Computed values

the lead hafnium zirconium oxide Pb2HfZrO6 (space group #225) was studied in r²SCAN, where its average electron effective mass equals 0.29 m₀. B4P3Bi (space group #121) was studied in SOGGA11, where its average electron effective mass equals 0.20 m₀. Within PBEsol, Sr4Hf3O10 (space group I4/mmm) (-0.5% biaxial strain in the (110) plane) is found to have an average electron effective mass of 0.48 m₀. Within PBEsol, Sc2GeTe4 (space group #227) (remark: doubtful) is found to have an average electron effective mass of 0.48 m₀. Within HSE06, Rb2NaNF6 (space group #225) is found to have an average electron effective mass of 1.40 m₀. Within r²SCAN, Cd3GeS3Te (space group #38) ((001) biaxial strain, ε = -3%) is found to have an average electron effective mass of 0.38 m₀. GaSiP (space group #160) was studied in OFR2, where its average electron effective mass equals 0.34 m₀. Within PBEsol, the aluminum gallium selenide AlGaSe3 (space group #25) is found to have an average electron effective mass of 0.16 m₀. the lanthanum yttrium oxide LaYO3 (space group #187) ((0001) biaxial strain, ε = +0.8%) was studied in HSE06, where its average electron effective mass equals 0.52 m₀. Li2TlAsS4 (space group #121) was studied in LDA, where its average electron effective mass equals 0.83 m₀. Within AM05+U, the copper cobalt rhodium fluoride CuCoRhF6 (space group #149) (remark: doubtful) is found to have an average electron effective mass of 2.49 m₀. Within rVV10, α-tetrathiafulvalene (C6H4S4) (remark: doubtful) is found to have an average electron effective mass of 1.47 m₀.